Task: estimate the r2SCAN+rVV10 result for Cs2GeSe3 (space group C2/m).
Answer: effective mass of holes in the b direction 1.4 m_0, effective hole mass along a direction tilted 17° from the normal to the a–b plane 2.3 m_0 and hole effective mass at 17° from the a axis 3.6 m_0

Task: estimate the r²SCAN result for Ra$_2$Cd(PO$_4$)(P$_2$O$_7$) (space group Imm2).
Answer: hole mass along the a-axis 2.3 m_0, m$_h$* (∥ c) 11 m_0 and effective mass of holes in the b direction 50 m_0

Task: estimate the r2SCAN+rVV10 result for Rb2CeAg2Te4 (space group #12).
Answer: effective mass of holes in the b direction 0.38 m_0, hole mass along the a-axis 4.4 m_0 and m$_h$* (⊥ ab plane) 38 m_0

Q: What does r2SCAN+rVV10 give for K$_2$TlScCl$_6$ (space group R3)?
A: The hole effective mass in the ab plane is 1.8 m_0 and the m$_h$* (∥ c) is 5.1 m_0.

Task: estimate the r²SCAN result for Li2PaIrO6 (space group R-3).
Answer: hole effective mass in the ab plane 3.0 m_0 and m$_h$* (∥ c) 4.2 m_0

Q: What does r²SCAN give for CdTeF$_6$ (space group R$\bar{3}$)?
A: The hole effective mass in the ab plane is 1.9 m_0 and the m$_h$* (∥ c) is 1.4 m_0.

Task: estimate the r2SCAN+rVV10 result for C6H14F2MoN2O4 (space group C2/c).
Answer: effective hole mass along a direction tilted 2° from the normal to the b–c plane 6.3 m_0, effective mass of holes in the b direction 11 m_0 and hole effective mass m$_h$* at 2° from [001] 30 m_0

Q: What does r²SCAN give for LiAcPH (space group P4/nmm)?
A: The hole effective mass in the ab plane is 2.4 m_0 and the m$_h$* (∥ c) is 0.44 m_0.

Task: estimate the r²SCAN result for KCu(CO$_3$)$_2$ (space group R$\bar{3}$).
Answer: hole effective mass in the ab plane 2.7 m_0 and m$_h$* (∥ c) 45 m_0

Q: What does r²SCAN give for Ca(AsF6)F (space group P-1)?
A: The hole mass along the a-axis is 8.7 m_0.

Q: What does r2SCAN+U give for BaCrF$_4$ (space group C2/m)?
A: The hole effective mass at 6° from the a axis is 6.8 m_0 and the effective mass of holes in the b direction is 9.3 m_0.

Task: estimate the r2SCAN+U result for MgCr$_2$Sb$_2$(PO$_4$)$_4$ (space group P$\bar{1}$).
Answer: effective mass of holes at 13° to the b-axis 10 m_0 and hole effective mass at 12° from the a axis 24 m_0

Q: What does r2SCAN+rVV10 give for (BIBr2)(BI3) (space group Pm)?
A: The hole effective mass at 4° from the a axis is 1.1 m_0 and the effective hole mass along a direction tilted 4° from the normal to the a–b plane is 1.4 m_0.

Task: estimate the r2SCAN+U result for Li$_4$CoPdO$_6$ (space group C2).
Answer: effective mass of holes in the b direction 2.7 m_0, hole mass along the a-axis 3.3 m_0 and m$_h$* (⊥ ab plane) 3.8 m_0

Q: What does r²SCAN give for cesium zinc phosphate (CsZnPO$_4$) (space group Pnma)?
A: The effective mass of holes in the b direction is 1.9 m_0, the m$_h$* (∥ c) is 14 m_0 and the hole mass along the a-axis is 21 m_0.

Task: estimate the r2SCAN+rVV10 result for C$_{14}$H$_{11}$BrO$_2$S (space group P2$_1$).
Answer: hole mass along the a-axis 2.5 m_0